First-principles data

LDA predicts that the (110) surface of IrCoGe2 (Fm-3m) (6.3 Å film) (remark: doubtful: it includes the strain energy of another functional's geometry) has an E_surf of 1.16 J/m².